Computed values

B4 ZnO, sulfur-on-oxygen substitution next to a sulfur-on-oxygen substitution, charge +1, spin 1/2, about Cs symmetry, nucleus: O with 4 Zn at 1.94 to 1.98 Å, 3.33 Å from the atom with the most spin, mean of 2 alike; PBEsol on HSE06 geometries (remark: this charge is never the stable one); isotropic ¹⁷O hyperfine coupling a -0.90 MHz; axial ¹⁷O hyperfine coupling b (A∥ = a + 2b) -1.89 MHz; quadrupole coupling eQVzz/h of ¹⁷O -0.83 MHz; net spin on the atom (in its Voronoi cell) 0.011 electrons
Mo2C in Pbcn, dissolved La, rich limits set by the pure elements or spontaneous vacancies, ignoring other compounds; r2SCAN (remark: this method missed its lab check); equilibrium activation energy of diffusion by Mo vacancies, from its most stable site (Mo-rich) 4.31 eV; equilibrium activation energy of diffusion by Mo vacancies, from its most stable site (C-rich) 4.05 eV
fluorite CaF$_{2}$, fluorine vacancy, M$_{tot}$ = 1 μ_B at q = 0, M$_{tot}$ = 0 μ_B at q = -1; HSE06 (remark: such values missed their lab check); relaxation energy (charge 0, from the geometry of charge -1) 1.29 eV; Huang Rhys factor (charge 0, from the geometry of charge -1) 30; effective phonon energy (charge 0, along the 0/-1 configuration coordinate) 36 meV; relaxation energy (charge -1, from the geometry of charge 0) 1.19 eV; Huang Rhys factor (charge -1, from the geometry of charge 0) 27; effective phonon energy (charge -1, along the 0/-1 configuration coordinate) 36 meV
LaF$_{3}$(0001), ligand transfer F* + SiHCl(CH3)2 → H* + SiFCl(CH3)2, which hands H to a top La atom (originally bonded to 9 F), cell area 1.33 nm²; r2SCAN+rVV10 (remark: this method missed its lab check on barriers; a higher saddle may lie on the way; a lower path may exist; the barrier may be largely the molecule's release from another site; the saddle covers only a later part of the step); activation barrier (from the adsorbed state) 1.10 eV; transition-state energy (relative to the separated reactants) 0.48 eV; overall barrier (largest rise from any state to a later one, desorption included) 1.62 eV
P-4m2 GaAlAs$_{2}$ with 3.4×10²⁰ C atoms/cm³ occupying 1.56% of the As positions, ordered alloy supercell, periodic charge-neutral doping, pristine r2SCAN lattice constants, SOC not included; TASK on r2SCAN geometries (remark: the same calculation in HSE06 missed its lab check); calculated change in the band gap (undoped host with as many holes in jellium) 0.007 eV; optical effective mass (undoped host with as many holes in jellium) 0.465 m_e; unscreened plasma energy (undoped host with as many holes in jellium) 1.01 eV
wurtzite AlN, sulfur-on-nitrogen substitution next to a magnesium-on-aluminum substitution, net charge +1, electron spin 1/2, roughly Cs local symmetry; PBEsol on HSE06 geometries; net spin on all the Al atoms 0.02 electrons; net spin on all the Mg atoms 0.02 electrons; net spin on all the N atoms 0.90 electrons; net spin on all the S atoms 0.06 electrons
beta-SiC, copper-on-carbon substitution, defect conc. 1E20/cm³, zero charge, 3 unpaired e⁻; PBEsol (partly with r2SCAN force constants) + T-matrix and Boltzmann transport (remark: the same calculation in r2SCAN missed its lab check; leaves out scattering by the defect's spin or reorientation; may not be converged in the phonon mesh; from a small supercell, whose images affect the defect strongly); reduction of the lattice thermal conductivity at 300 K 61 %; added thermal resistivity at 300 K 3.3 m K/kW
zinc blende InP in F-43m, #216, phosphorus on the indium site next to phosphorus on the indium site, charge -1, spin 1/2, about C1 symmetry, nucleus: P with 3 In at 2.54 to 2.56 Å and 1 P at 2.70 Å, 2.7 Å from the atom with the most spin; r2SCAN on HSE06 geometries (remark: this charge is never the stable one); net spin on the atom (in its Voronoi cell) 0.195 electrons
α-cristobalite SiO$_{2}$(101) at a hydroxyl coverage of 4.9 nm⁻² (one OH per silanol Si), reaction O-Ga(NMe2)2* + NH3 → O-Ga(NH2)(NMe2)* + HNMe2 (co-reactant's ligand exchange; following O-H* + Ga(NMe2)3 → O-Ga(NMe2)2* + HNMe2; the grafted Ga is bonded to one O and one OH of the surface), simulation cell of area 1.63 nm²; RPBE//r2SCAN+rVV10 (remark: not checked against measurements; includes a rearrangement of the surface); adsorption energy before reaction (negative if bound) -0.54 eV
bare Cu(111) surface, Si atom (bonded to 3 H and N, and to 2 Cu of the surface) of intact adsorbed SiH3(NMe2), surface concentration Γ = 1.14 nm⁻²; RPBE ΔSCF on r2SCAN+rVV10 geometries (remark: its lab check passed, but had no case like this); core-level Si 2p3/2 binding energy (from the Fermi level, calibrated to one measured line) 100.59 eV
Al(C2H5)2(EtCp) adsorbed on Al-terminated Ni2Al3(10-11); detailed balance with unit sticking on optB88-vdW//rev-vdW-DF2 (remark: the same calculation in rev-vdW-DF2 missed its lab check on binding energies; an adsorbate's ring lies on the surface, and has nearly left its metal); log10 of the desorption rate constant in s⁻¹ (200 °C) -4.2; log10 of the desorption rate constant in s⁻¹ (300 °C) -0.2; log10 of the desorption rate constant in s⁻¹ (400 °C) 2.6
amorphous Al2O3 on amorphous SiO2, O atom (bonded to 3 Al at 1.75 to 1.88 Å; 4.2 Å from the defect's centre; 5.3 Å into the amorphous Al2O3 from the other interface) at interstitial H (charge +1; 5.1 Å into the amorphous Al2O3 from the interface) in a stack; HSE06 ΔSCF (remark: atoms' shifts narrowly missed their lab check; one small model of the interface; includes a wider rearrangement of the stack); core-level O 1s binding-energy shift (relative to the mean line inside the amorphous Al2O3 without the defect) 0.97 eV
reaction Ni(CH2CHCH2)(Cp)* → Ni(CH2CHCH2)* + (Cp)* on Si-terminated NiSi2(111) precovered with 5.2 H per nm², A = 1.15 nm²; r2SCAN+rVV10//rev-vdW-DF2 (remark: the same calculation in rev-vdW-DF2 missed its lab check on clean surfaces' barriers; DFT didn't follow the whole path); activation barrier from the adsorbed reactant 0.69 eV; energy of the transition state relative to the gas-phase reactant -1.07 eV
MoS$_{2}$ (monolayer), etch step O3(g) → O (on 1 S) + O2 (near the surface, with no covalent bond to it) (O3 breaking its O-O bond), cell area 1.40 nm²; transition-state theory on r2SCAN+rVV10 (remark: not checked against measurements; a spin crossing wasn't calculated); log10 of the rate of crossing the barrier in s⁻¹ (from the gas at 1 Torr, per free site, 25 °C) -3.4; log10 of the rate of crossing the barrier in s⁻¹ (from the gas at 1 Torr, per free site, 250 °C) -0.6; log10 of the rate of crossing the barrier in s⁻¹ (from the gas at 1 Torr, per free site, 600 °C) 1.0; log10 of the rate constant of crossing the barrier in s⁻¹ (from the adsorbed state, 25 °C) 3.2; log10 of the rate constant of crossing the barrier in s⁻¹ (from the adsorbed state, 250 °C) 7.3; log10 of the rate constant of crossing the barrier in s⁻¹ (from the adsorbed state, 600 °C) 9.5
Ir in Fm-3m, #225, cleavage through a sheet of Cu on Ir sites in the (111) plane, copper sheet concentration 3.91/nm², equivalent to 1 in every 4 primitive planar cells, neutral supercell, split at an interlayer distance of 2.22 Å; PBEsol on rescaled r2SCAN geometries (remark: not checked against measurements); change in the rigid work of separation per Cu atom (from the pure crystal's) -0.22 eV; peak traction (in rigid separation, estimated at r2SCAN's peak opening) 41.9 GPa; relative change in the peak traction (from the pure crystal's, estimated at r2SCAN's peak opening) -6.4 %
wurtzite GaN, tin-on-gallium substitution next to an indium-on-gallium substitution, charge +1, atom: Sn with 4 N at 2.04 to 2.05 Å, part of the defect; HSE06 ΔSCF on r2SCAN geometries (remark: such values missed their lab check, which had only other elements); core-level Sn 3d binding-energy shift (relative to Sn on Ga's site at charge +1) -0.04 eV